Simulation summary

With TM, we obtain for monoclinic BaCa$_4$Te$_5$(110) surface (C2/m) (slab thickness = 8.6 Å) an IP of 4.73 eV.
Calculations on monoclinic Ba$_2$GaSnAs(010) surface (P2$_1$/m) (slab thickness = 4.6 Å) with HSE12 yield an IP of 3.75 eV.
With TASK, we obtain for monoclinic Ga$_5$AlN$_3$Sb$_3$(010) surface (Cm) (slab thickness = 16.7 Å) an IP of 4.77 eV.
With rVV10, we obtain for the (001) surface of ScBiO4 (P2/c) (10.6 Å film) an IP of 7.04 eV.
Calculations on monoclinic TlInF$_3$(010) surface (C2/m) (slab thickness = 8.7 Å) with HISS yield an IP of 6.33 eV.
Calculations on trigonal Al$_2$WO$_6$(11$\bar{2}$0) surface (P$\bar{3}$1m) (slab thickness = 7.2 Å) with HLE17 (remark: doubtful: the cell's symmetry or starting geometry may have kept it from a lower structure) yield an IP of 8.80 eV.
With r²SCAN+rVV10, we obtain for the (100) surface of SrV3O8 (C2/m) (8.6 Å film) an IP of 5.74 eV.
With r²SCAN+D4, we obtain for an isolated sheet of gray As (R$\bar{3}$m) (1 ML) an IP of 5.68 eV.
Calculations on monoclinic MgCdZn$_2$Se$_4$(010) surface (Cm) (slab thickness = 6.2 Å) with r²SCAN+D3(BJ)-ATM yield an IP of 6.00 eV.
Calculations on cubic Ba$_2$PoMnO$_6$(110) surface (Fm$\bar{3}$m) (slab thickness = 5.8 Å) with HSE12 (remark: not the ground state) yield an IP of 6.32 eV.
With HISS, we obtain for a sheet of In2SeS (Imm2) (2 layers) an IP of 6.67 eV.
Calculations on fluorite-type RaF$_2$(110) surface (slab thickness = 4.5 Å) with DFT (PBEsol) yield an IP of 6.62 eV.
With HSE12s, we obtain for orthorhombic MgSi$_2$O$_5$(001) surface (Cmcm) (slab thickness = 9.6 Å) an IP of 8.76 eV.
With GAM, we obtain for trigonal GaAl$_3$N$_2$P$_2$(11$\bar{2}$0) surface (P3m1) (slab thickness = 3.5 Å) an IP of 5.72 eV.
With DFT (PBEsol), we obtain for rhombohedral Ga$_2$Al$_3$PAs$_4$(11$\bar{2}$0) surface (R3m) (slab thickness = 4.0 Å) an IP of 5.55 eV.
With rSCAN, we obtain for monoclinic CaBiS$_2$Br(110) surface (C2/m) (slab thickness = 7.7 Å) an IP of 6.32 eV.